DFT results

The reaction [C2H3O2]* + Ru(EtCp)(dmpd) → dmpd* + [C2H3O2]Ru(EtCp) (Ru(EtCp)(dmpd) = (2,4-dimethylpentadienyl)(ethylcyclopentadienyl)ruthenium) at a full inhibitor layer of acetic acid (bound by AcOH + OH* → C2H3O2* + H2O; 3.4 per nm²), less one molecule per cell, on amorphous SiO2 surface with an OH density of 4.1 nm⁻² (A = 1.45 nm² per cell) was studied in optB88-vdW//r²SCAN+rVV10 (remark: not checked against measurements; a higher saddle may lie on the way; from a constrained structure, not a true saddle; one patch of a glass that a learned potential made; the slab has a lower form), where its TS energy relative to separated reactants equals 3.12 eV and its barrier height measured from the adsorbed state equals 4.18 eV.

Within LAK ΔSCF on r²SCAN geometries, a Hf atom (bonded to 7 O at 2.17 to 2.32 Å and 1 N at 2.39 Å; 2.7 Å into the amorphous HfO2 from the electrode's outer plane) in a stack of TaN(001)–amorphous HfO2–TaN(001) junction (remark: atoms' shifts narrowly missed their lab check; one small model of the interface; the oxide's binding energies are probably too high) is found to have a Hf 4f binding energy relative to gas-phase HfF4 (solid referenced to the Fermi level, gas to the vacuum level) of -8.54 eV.

Br⁻ formation from gaseous SiFBr by electron-induced ion-pair dissociation, leaving SiF⁺ was studied in r²SCAN-D4//ωB97X-D3(BJ) (remark: not checked against measurements), where its minimum energy thermochemically required for the reaction at 0 K equals 8.21 eV.

SiH3SiH2SiH2* → SiH3SiH2* + SiH2* on Si-terminated C54-TiSi2(111) was studied in optB88-vdW//rev-vdW-DF2 (remark: not checked against measurements), where its reaction energy relative to isolated adsorbed species, without coadsorbate interactions equals -0.12 eV.

Within HSE06 on r²SCAN geometries, a knocked-on germanium atom in Ge (germanium) in Fd-3m (single 9.95 eV recoil event, 4 Ge nearest neighbours, 144-atom supercell at 0 K, initial velocity ~3° from [-1-1-1] and 69° from the vector to one of those neighbours, aimed to miss the Ge atom 4.2 Å ahead by 2.1 Å) (remark: not checked against measurements) is found to have an excess potential energy ΔE_pot over the pristine lattice at the trajectory's highest-energy snapshot of 9.03 eV.

Within r²SCAN + Boltzmann transport with a constant mean free path, YPt2Si in Pnma (r²SCAN geometry, cell setting with c < b < a) (remark: not checked against measurements) is found to have a three-axis-averaged transverse orbital Δρ/ρ(0) at Bℓ = 100 T nm (ℓ the mean free path) of 1.5 %, a three-axis-averaged transverse orbital Δρ/ρ(0) at Bℓ = 1000 T nm (ℓ the mean free path) of 48 %, an orbital contribution to the longitudinal magnetoresistance at Bλ = 100 T nm, averaged over x, y and z of 0.98 % and an orbital contribution to the longitudinal magnetoresistance at Bλ = 1000 T nm, averaged over x, y and z of 26 %.

Rh2Ga9 in P21/c (r2SCAN-optimized geometry with lattice parameters b < a < c) was studied in PBEsol + Boltzmann transport with a constant relaxation time (remark: the same calculation in r2SCAN missed its lab check on Hall coefficients for a constant mean free path), where its orientationally averaged weak-field ordinary Hall coefficient at 295 K equals 2.38 ×10⁻¹⁰ m³/C.

the gas-phase dissociative ionization e⁻ + triaz → (CH3)2CHNNNC(CH3)2 + H⁺ + 2 e⁻ (parent molecule: the neutral radical of the 1,3-diisopropyltriazenido ligand) was studied in ωB97M-V//ωB97X-D3(BJ) (remark: not checked against measurements), where its minimum energy thermochemically required for the reaction at 0 K equals 14.91 eV.

gaseous SiEt3 (name: triethylsilicon) was studied in ωB97M-V without VV10//ωB97X-D3(BJ), where its magnitude of the dipole moment equals 0.68 D.

P in place of one Cu atom 3.7 Å below the Cu(110) surface was studied in RPBE on rescaled rev-vdW-DF2 geometries (remark: the same calculation in rev-vdW-DF2 missed its lab check on pure metals), where its substitutional incorporation energy (P source: gaseous PH3 minus 3/2 H2, Cu sink: crystalline Cu) equals 0.37 eV.

Heusler Pd2HfAl was studied in r2SCAN meta-GGA (remark: not checked against measurements; the lattice has imaginary phonons at 295 K in one or more functionals), where its ballistic-limit conductance per cross-sectional area, current crossing the (001) plane equals 0.595 ×10¹⁵ S/m², its ballistic-limit conductance per cross-sectional area, current crossing the (110) plane equals 0.674 ×10¹⁵ S/m², its ballistic-limit conductance per cross-sectional area, current crossing the (111) plane equals 0.725 ×10¹⁵ S/m² and its ballistic conductance per area, mean over all planes equals 0.673 ×10¹⁵ S/m².

Within ωB97X-D3(BJ), the gas-phase ligand exchange AlF3 + BH3 → AlHF2 + BH2F is found to have a r(Al–F) of the reacting bond in the first reactant of 1.64 Å, a Mayer bond order of the reacting Al-F bond in the first reactant of 1.15, an Al partial charge in the first reactant (Hirshfeld scheme) of 0.86 e, a reacting B-H bond distance in reactant 2 of 1.20 Å, a BO_Mayer(B–H) of the reacting bond in reactant 2 of 0.98 and a Hirshfeld (stockholder) charge of boron in the second reactant of 0.18 e.

gaseous Co(acac)(cod) (acac: acetylacetonato, cod: 1,5-cyclooctadiene) was studied in PBE0-D3(BJ) (remark: a ground state's spin is unsure), where its magnitude of the dipole moment equals 0.44 D, its highest occupied molecular orbital eigenvalue, ε_HOMO equals -5.17 eV, its calculated HOMO-LUMO energy gap equals 4.33 eV, its zero point energy equals 773.7 kJ/mol, its absolute entropy at 298 K (standard state) equals 561 J/(mol K) and its harmonic ν̃ of the most intense IR band equals 1649 cm-1.

Within PBE0-D3(BJ), the gas-phase reaction SiMe3(NHSiMe3) + NH3 → SiMe3(NH2) + SiMe3(NH2) (remark: not checked against measurements) is found to have a ΔH_298K for the reaction of 17.7 kJ/mol and a ΔS of reaction at T = 298 K and p = 1 bar of 39 J/(mol K).

An O atom (neighbours Ga at 1.85 Å (which has 4 O), Ga at 2.04 Å (5 O), Ga at 2.19 Å (5 O), In at 2.19 Å (7 O)) in amorphous InGaZnO4 (cooled at 3 K/ps) (defect-free, quenched sample 7) was studied in r2SCAN meta-GGA (remark: not checked against measurements; a learned potential made the glass), where its O 1s binding energy shift in the initial-state approximation, relative to the O mean in the pristine film equals -0.24 eV.

Fe on Si's site in 4H-SiC in P63mc (4H polytype, charge -2, spin 2, on the hexagonal site of Si, about Cs symmetry, nucleus: C with 3 Si at 1.82 to 1.83 Å and 1 Fe at 2.04 Å, 2.04 Å from the atom with the most spin) was studied in r²SCAN on HSE06 geometries (remark: sensitive to the k-mesh; in a test radical the isotropic part was over 25% off the all-electron value), where its carbon-13 contact hyperfine coupling equals -0.39 MHz and its b(¹³C) (where A∥ = a + 2b) equals 2.07 MHz.